{"compound": "c-BN", "system": "(V_B + S_N) complex, charge -1, spin 1/2, about C3v symmetry, nucleus: B with 4 N at 1.51 to 1.60 Å, 3.52 Å from the atom with the most spin, mean of 3 alike", "method": "PBEsol on HSE06 geometries", "¹¹B isotropic HFCC [MHz]": 0.99, "b(¹¹B) (A∥ = a + 2b) [MHz]": 1.41, "nuclear quadrupole coupling constant of ¹¹B [MHz]": -0.75, "∫(ρ↑ − ρ↓) dV over the atom's Voronoi cell [electrons]": 0.009}